a Si dangling bond (backed by three N) near the interface of SiO2 on Si3N4 (model 2) (in the amorphous Si<sub>3</sub>N<sub>4</sub>, 5.4 Å away from interface 1) was studied in hybrid DFT (HSE06) (remark: one site in one model; a metastable level; the defect moves or rebonds away from this site; this method missed its lab check), where its thermodynamic transition level ε(0/-1) relative to the valence band maximum of amorphous Si<sub>3</sub>N<sub>4</sub> equals 1.30 eV.